Computed values

GeSi2 (space group Imma, no. 74), at 4 gigapascals by HSE06 -> calculated energy band gap 0.99 eV
LaZrAs2 (space group R-3m, no. 166) by HSE06 -> DOS within ~0.2 eV of E_F 0.371 states/eV per atom, mean magnitude of the group velocity on the Fermi surface 6.624 10⁵ m/s
SnPbCdO2Cl2 (space group Cm) by rVV10 (remark: doubtful) -> directionally averaged hole effective mass (harmonic mean) 2.017 m_e
ZrAuAl (space group P63/mmc, no. 194), -1.5% strain applied along the [11-20] axis by HSEsol -> DOS within ~0.2 eV of E_F 0.340 states/eV per atom, total energy per atom referenced to zero strain 2.718 meV per atom, σ (uniaxial, tension positive) -3.450 GPa